Simulation summary

- V3CrFe10 (Amm2): PBEsol density ρ 8.055 g/cm3, mean distance to the closest neighbouring atom 2.415 Å, unit cell dimension a 4.018 Å, b-axis lattice constant 4.018 Å, lattice parameter c 19.50 Å, mean nearest-neighbour (NN) distance of chromium for a coordination number of 8 2.464 Å
- Cs2Tl3Br5 (C2/m): HSE06 density ρ 4.878 g/cm3, mean distance to the closest neighbouring atom 3.357 Å, unit cell dimension a 17.52 Å, b-axis lattice constant 4.881 Å, lattice parameter c 12.56 Å, lattice parameter β (conventional cell) 125.8 °